Computed values

Within MACE-MPA-0 (machine-learned potential), AgLuCs2I6 (Fm-3m) (sheared by +0.75% between the [110] and [001] axes) is found to have an energy relative to the unstrained cell of 0.052 meV/atom and a shear stress of 0.050 GPa.